Computed values

O3 adsorbate on hydroxylated α-phase Al2O3(0001) with surface densities of 5.1 nm⁻² terminal OH and 5.1 nm⁻² bridging OH, coverage 0.73 per nm², intact by r²SCAN+rVV10 (remark: a bond of the surface opens) -> shortest bond from adsorbate O to surface Al 1.98 Å, largest change in O-O bond length on adsorption 0.110 Å